Simulation summary

[PBEsol on HSE06 geometries] rutile GeO2, Y_Ge defect, charge 0, spin 1/2, about Cs symmetry, nucleus: Ge with 6 O at 1.79 to 1.93 Å, 1.93 Å from the atom with the most spin (remark: the isotropic part lacks core polarization): isotropic ⁷³Ge hyperfine constant = 6.00 MHz, ⁷³Ge axial hyperfine parameter b (defined by A∥ = a + 2b) = 0.10 MHz
[DD-PBE0 on HSE06 geometries] α-Ge, Ti_i defect, at the measured lattice, charge +1, spin 3/2, about Td symmetry, nucleus: Ge with 4 Ge at 2.45 Å, 6.33 Å from the atom with the most spin, mean of 24 alike (remark: the isotropic part lacks core polarization): isotropic ⁷³Ge hyperfine constant = -1.04 MHz, ⁷³Ge axial hyperfine parameter b (defined by A∥ = a + 2b) = -0.05 MHz